Calculated properties

We ran PBEsol + spin-orbit coupling on Nb2SnC MAX phase in P63/mmc and found that its critical temperature Tc (Coulomb pseudopotential μ* = 0.10) is 1.0 K and its critical temperature Tc (Coulomb pseudopotential μ* = 0.16) is 0.15 K.
When RuO3 in #182 is calculated with r²SCAN, the critical temperature Tc (Coulomb pseudopotential μ* = 0.10) is 0.00 K and the critical temperature Tc (Coulomb pseudopotential μ* = 0.16) is 0.00 K.
When CuAl in #11 is calculated with r²SCAN, the critical temperature Tc (Coulomb pseudopotential μ* = 0.10) is 0.00 K and the critical temperature Tc (Coulomb pseudopotential μ* = 0.16) is 0.00 K.
We ran r²SCAN on CsCl-type ScRh and found that its critical temperature Tc (Coulomb pseudopotential μ* = 0.10) is 0.00 K and its critical temperature Tc (Coulomb pseudopotential μ* = 0.16) is 0.00 K.
We ran r²SCAN on Ba3Ge5 in #63 and found that its critical temperature Tc (Coulomb pseudopotential μ* = 0.10) is 1.5 K and its critical temperature Tc (Coulomb pseudopotential μ* = 0.16) is 0.40 K.
We ran r²SCAN on Ni5Al3 in #65 and found that its critical temperature Tc (Coulomb pseudopotential μ* = 0.10) is 0.00 K and its critical temperature Tc (Coulomb pseudopotential μ* = 0.16) is 0.00 K.
We ran r²SCAN on SrPdZn in #62 and found that its critical temperature Tc (Coulomb pseudopotential μ* = 0.10) is 0.00 K and its critical temperature Tc (Coulomb pseudopotential μ* = 0.16) is 0.00 K.
We ran r²SCAN on Sr3Al2Ge2 in #71 and found that its critical temperature Tc (Coulomb pseudopotential μ* = 0.10) is 0.00 K and its critical temperature Tc (Coulomb pseudopotential μ* = 0.16) is 0.00 K.
We ran PBEsol + spin-orbit coupling on La3Mg3Pt2Cu in #189 and found that its critical temperature Tc (Coulomb pseudopotential μ* = 0.10) is 1.2 K and its critical temperature Tc (Coulomb pseudopotential μ* = 0.16) is 0.33 K.
We ran r²SCAN on HfAu in P4/nmm and found that its critical temperature Tc (Coulomb pseudopotential μ* = 0.10) is 0.00 K and its critical temperature Tc (Coulomb pseudopotential μ* = 0.16) is 0.00 K.
When Ca2IrSi in R3m is calculated with PBEsol + spin-orbit coupling, the critical temperature Tc (Coulomb pseudopotential μ* = 0.10) is 2.4 K and the critical temperature Tc (Coulomb pseudopotential μ* = 0.16) is 1.0 K.
We ran r²SCAN on Hf3AlN in #63 and found that its critical temperature Tc (Coulomb pseudopotential μ* = 0.10) is 0.69 K and its critical temperature Tc (Coulomb pseudopotential μ* = 0.16) is 0.00 K.